Computed values

compound	system	theory	remark	result
intermediate in the aqueous oxidation of the Si-C bond of Si(OSiH3)(OH)2-CH3 (a cluster model of a low-k organosilicate) by H2SO5	3 further explicit waters, etchant at 1 mol/L, its parts already together, multistep oxidation; at this point: adduct	ωB97M-V/SMD//B3LYP-D4	-	WBI of the Si–C bond to the leaving group 0.79; intrinsic atomic orbital (IAO) charge on the Si center 1.78 e; leaving C atom charge (IAO) -0.92 e
decomposition of surface-bound CH3CCH2N(CH3)CH3 to surface-bound N(CH3)2 and CH3CCH2 on aluminum-terminated Ni2Al3(10-11)	-	harmonic transition-state theory on optB88-vdW//rev-vdW-DF2	the same calculation in rev-vdW-DF2 missed its lab check on barriers	log10 k_fwd (s⁻¹) at 200 °C 8.3; log10 k_fwd (s⁻¹) at 300 °C 9.5; log10 k_fwd (s⁻¹) at 400 °C 10.3; log10 of the reverse rate constant in s⁻¹ at 300 °C, per site at unit coverages 2.1
c-BN	boron-on-nitrogen antisite defect (BN), charge +1, spin 1/2, about Cs symmetry, nucleus: N with 4 B at 1.52 to 1.58 Å, 2.64 Å from the atom with the most spin, mean of 2 alike	DD-PBE0 on HSE06 geometries	the ground state is unsure; the sign means little, as η is near 1	quadrupolar coupling constant CQ for nitrogen-14 0.26 MHz
shorted FeCAP made of (001)-oriented Pca21 Hf0.5Zr0.5O2 and W(110) electrodes	8 cation planes thick, ordered alloy, bcc W strained to fit the film, abrupt single-domain model, polarization counted from cubic fluorite, with Mg in place of all the outermost cations and 1 O removed for each outermost cation at its top interface, polarized toward the top interface, at the interface that the polarization points away from	r2SCAN+rVV10	not checked against measurements; the film became distorted at an interface	N_contacts/A for Hf(film)–W(electrode) 15.1 per nm²; shortest distance from a film hafnium atom to an electrode tungsten atom 2.95 Å; avg. contact length, film Hf to electrode W 3.52 Å
CH3CH(CH3)OH* dissociation to CH3C(CH3)OH* and H* on the Ir(111) surface with 1.9 preadsorbed EtCp ligands per nm²	1.61 nm² of surface per periodic cell	harmonic transition-state theory on rev-vdW-DF2	this method missed its lab check on clean surfaces' barriers; any barrier to entering the layer is left out; may be too fast, as any rise to the separated fragments isn't counted	log10 of the reactive uptake coefficient at 300 °C, excluding site blocking by the layer -3.8
bare (001)-oriented monoclinic HfO2, reconstructed	recoil ejection of O from the surface, O atom 1.59 Å below the topmost atom, with 3 O-Hf bonds to the surface, 12.32 eV recoil along the outward surface normal, 1.06 nm² cell, 0 K, single trajectory	r2SCAN molecular dynamics	-	F_restoring on O at t = 4.47 fs 2.48 eV/Å; F_restoring on O at t = 9.2 fs 3.67 eV/Å; F_restoring on O at t = 13.49 fs 4.95 eV/Å; F_restoring on O at t = 19.48 fs 2.68 eV/Å; F_restoring on O at t = 26.45 fs 2.67 eV/Å; F_restoring on O at t = 33.08 fs 2.36 eV/Å
slab of Ge(100)-(2×1) with one OH and one H bonded to every dimer, OH lining one side of the row and H the other	etch step (*Ge)2(*GeH)Ge(OH) + HF(g) + H2O(g) → (*Ge)2GeF(OH) + *GeH2 + H2O(g) (HF breaking the Ge-Ge dimer bond, with H2O as the proton's relay), at the Ge initially bonded to O at 1.80 Å and to Ge at 2.44, 2.45 and 2.51 Å, breaking its 2.51 Å bond, 1.28 nm² cell	r2SCAN+rVV10	so low a frequency is only rough	ν_imag(TS) (lower bound) 101 cm-1
interstitial C near the interface of nitrided SiO2 on the polar faces of 4H-SiC	0.6 Å into the amorphous SiO2 from interface 2, the C face, (000-1), of 4H-SiC against nitrided SiO2, bonded to 1 C + 1 O at charge +2, bonded to 1 C + 1 O + 1 Si at charge -2	TASK	one site in one model; one charge is only metastable; includes a wider rearrangement of the stack; the same calculation in HSE06 missed its lab check	(+1/0) charge transition level above the VBM of 4H-SiC -0.08 eV
HfSSe(S-Hf-Se)/ZrS2 on sliding AbC AbC → AbC BcA, HfSSe on top and its atoms listed from the bottom	stacking listed bottom to top, anions in uppercase, layers strained to a common in-plane lattice constant	rev-vdW-DF2	not checked against measurements	unit cell length a 3.667 Å; change in the potential step ΔV = V(vacuum above) − V(vacuum below) -22.6 mV; half the magnitude of the change in 2D out-of-plane polarization on switching 0.100 pC/m
a regular Si-O bond near the interface of amorphous HfO2 on amorphous SiO2	1.3 Å into the amorphous SiO2 from interface 1, total charge 0, reaction: among the atoms of Si-O + HCl, a step that breaks Cl-H and forms O-H and Si-Cl	HSE	one path at one site in one model; a more direct path may be much lower; more than one step, with one saddle converged; not checked against measurements	relative energy of the transition state (zero: separated neutral site and HCl gas molecule) 3.41 eV
six-coordinate site of α-AlF3(01-12)	reaction Al* + 3 F* + Sn(acac)2(g) → Al vacancy + AlF2(acac)(g) + SnF(acac)(g) at a top Al atom (originally bonded to 6 F), simulation cell with a 1.92 nm² cross-section parallel to the surface	HSE06-D3(BJ)//r2SCAN+rVV10	r2SCAN+rVV10 missed its lab check on which materials etch	overall reaction energy per removed atom 3.88 eV
zinc blende BeO doped with 4.17% Mg on the cation sites	fully relaxed Be46Mg2O48 supercell, one special quasi-random structure	HSE06 on r2SCAN+rVV10 geometries	not checked against measurements	total energy difference with respect to the wurtzite phase 20.2 meV per formula unit